Calculated properties

Q: What does r2SCAN+U give for Mg3Cr4(PO4)6 (space group P-1, no. 2)?
A: The distance between the nearest phosphorus and oxygen atoms is 1.48 Å, the distance between the nearest chromium and oxygen atoms is 1.89 Å and the distance between the nearest magnesium and oxygen atoms is 1.99 Å.

Q: What does r2SCAN+rVV10 give for Sr3SiAs4 (space group Pnma, no. 62)?
A: The distance between the nearest silicon and arsenic atoms is 2.28 Å and the distance between the nearest strontium and arsenic atoms is 3.02 Å.

Q: What does r2SCAN+U give for A-site-ordered perovskite DyCu3Mn4O12?
A: The distance between the nearest manganese and oxygen atoms is 1.92 Å, the distance between the nearest copper and oxygen atoms is 1.96 Å and the distance between the nearest dysprosium and oxygen atoms is 2.51 Å.

Task: estimate the DFT-r2SCAN result for Cs2PdTeO6 (space group P-3m1, no. 164).
Answer: distance between the nearest tellurium and oxygen atoms 1.95 Å, distance between the nearest palladium and oxygen atoms 2.03 Å and distance between the nearest cesium and oxygen atoms 3.26 Å